Q: What does rVV10 give for ZrSnTi$_2$Te$_8$ in No. 12 (remark: doubtful: the cell and its end members may not have kept one structure)?
A: The energy relative to the composition-weighted average of ZrTiTe$_4$ and SnTiTe$_4$ in their P2/m forms is 21.13 meV/atom.